According to r2SCAN, orthorhombic Ag2SO4 (Fddd) has a ΔE_f of -0.99 eV/atom. In the lab, it shows a formation enthalpy of -170.5 kcal/mol (298 K).
According to r2SCAN+rVV10, TlPb2BrCl6 (#14) has a ΔE_f of -1.16 eV/atom.
At the r2SCAN level, Li5HO2 (#44) shows a ΔE_f of -1.55 eV/atom.
At the r2SCAN+rVV10 level, Pd3AuH2 (#65) shows a ΔE_f of -0.07 eV/atom.